First-principles data

crystal & symmetry & system & functional & remark & result & experimental value \\
\hline
Rh4Y2MgP3 & C222 & point defect Sb_P (8-fold site), substituted fraction x = 1/9 & r2SCAN & - & lattice constant a 5.572 Å; b-axis lattice constant 5.577 Å; c-axis lattice parameter 10.77 Å; average distance from the impurity site to the 8 nearest atoms 2.781 Å; relative change in volume per atom 2.233 % & - \\
Pd2Pt7NiCo2 & I4mm & - & PBEsol & - & volume per atom 14 Å^3/atom & - \\
SnSi4CGe4 & P1 & - & r2SCAN & - & CBM effective mass 0.27 m_e & - \\
Sr2Pt6BSb & R-3m & Al substituting for B, 1 in 4 & PBEsol & - & energy of substitution 1.2 eV & - \\
Cr & Im-3m & (311) surface, 6.4 Å film & PBEsol & - & surface energy per unit area 4.0 J m⁻² & Cr (Im-3m): mean surface energy 2.3 J/m² (solid at melting point) \\
Pd4RhCa5 & P4/mmm & - & PBEsol & - & electronic density of states near the Fermi level (within about 0.2 eV) 0.379 states/eV per atom & - \\
(110)-oriented VZr4N4 surface & I4/m & film thickness 9.8 Å & MS-PBEl & - & electronic density of states near the Fermi level (within about 0.2 eV) 0.404 states/eV per atom & - \\
Sn3ZrO8 & I-42m & - & MACE-MPA-0 (machine-learned potential) & - & volume per atom 12 Å^3/atom & - \\
(100)-oriented Ag8Au surface & I4/mmm & film thickness 8.6 Å & r2SCAN & - & surface energy per unit area 1.1 J m⁻² & - \\
ReNi4 & I4/m & - & r2SCAN+rVV10 & - & volume per atom 11 Å^3/atom & - \\
InSrClBr2 & P21/m & neutral point defect Va_Cl, 30-atom simulation cell & HSE06 & doubtful: a label or description may not fit the structure that was computed & avg. 1NN radial relaxation around the defect (+ outward, − inward) -0.159 Å & - \\
(100)-oriented SnAlS2 surface & I4/mcm & film thickness 3.9 Å & r2SCAN+SOC & doubtful & electronic density of states near the Fermi level (within about 0.2 eV) 0.387 states/eV per atom & - \\
(10-10)-oriented AuRh4Ti3 surface & R-3m & film thickness 5.0 Å & r2SCAN & - & surface energy per unit area 2.0 J m⁻² & - \\
Mg4Ag5Bi & P4/mmm & (110) surface, 9.5 Å film & HISS & - & workfunction 4.0 eV & - \\
BiSr8Sb5 & I-4 & - & HSE12s & - & electronic density of states near the Fermi level (within about 0.4 eV) 0.672 states/eV per atom & - \\
Ni5Pd2CoFe & Cm & - & PBEsol & - & bulk modulus B 216 GPa & - \\
(110)-oriented InRh3Mg2 surface & P4/mmm & film thickness 4.4 Å & HSE06 & - & workfunction 4.1 eV & - \\
zircon-type ScVO4 & I41/amd & C substituting for O, 1 in 24 & PBEsol & - & energy of substitution 8.4 eV & - \\
CoSnMgF6 & P312 & - & PBEsol & - & volume per atom 14 Å^3/atom & - \\
HfPd2In & P4/mmm & (110) surface, 9.5 Å film & PET-MAD-S 1.6 (machine-learned potential) & - & surface energy per unit area 1.2 J m⁻² & - \\
In2AlGa3Sb3As3 & P1 & - & LDA & doubtful: it includes the strain energy of another functional's geometry & ΔEf -0.2 eV/atom & - \\
Ti3B4 & C2/m & Cd substituting for Ti (7-fold site), 1 in 15 & r2SCAN+SOC & doubtful: it includes the strain energy of another functional's geometry & energy of substitution 3.9 eV & - \\
Al3Ga2In3N8 & Cmm2 & - & SCAN0 & - & calculated largest energy gap near the Fermi level 3.203 eV; calculated E_LUMO − E_HOMO 3.203 eV & - \\
(11-20)-oriented Cd2Mg2S3Te surface & P3m1 & film thickness 4.2 Å & HSE06 & - & surface energy per unit area 0.3 J m⁻² & - \\
Y3Ca3P3TeS2 & Cm & - & HSE06 & - & VRH shear modulus G 45.12 GPa; polycrystalline Young's modulus (Hill) 109.9 GPa; energy relative to the composition-weighted average of CaYPTe and CaYPS in their R3m forms 24.18 meV/atom; ν_VRH 0.217; longitudinal wave speed cL in a polycrystal 5.756 km/s; S-wave velocity of the polycrystalline material 3.459 km/s & - \\
(010)-oriented HT-PtTiGe surface & - & film thickness 5.8 Å & PET-MAD-S 1.6 (machine-learned potential) & - & surface energy per unit area 2.0 J m⁻² & - \\
Ti3C2Si MAX phase & - & point defect Nb_Ti (3-fold site), substituted fraction x = 1/24 & PBEsol & - & energy of substitution 0.4 eV & - \\
BiAgF5 & C2/c & point defect Cu_Ag, substituted fraction x = 1/4 & PBEsol & doubtful & energy of substitution -1.2 eV & - \\
(110)-oriented GaPd2Mg surface & Fm-3m & film thickness 6.5 Å & BLYP & doubtful: it includes the strain energy of another functional's geometry & surface energy per unit area 0.6 J m⁻² & - \\
TiCo6P4 & P-6m2 & Cl substituting for P (6-fold site), 1 in 12 & vdW-DF-cx & - & electronic density of states near the Fermi level (within about 0.4 eV) 0.855 states/eV per atom & - \\
YIrAsO & P4/nmm & Sn substituting for Ir, 1 in 8 & r2SCAN & - & lattice constant a 3.998 Å; c-axis lattice parameter 8.444 Å; relative change in volume per atom 3.212 % & - \\
AlB2-type YB2 & - & point defect Pb_Y, substituted fraction x = 1/8 & PBEsol & - & energy of substitution 3.9 eV & - \\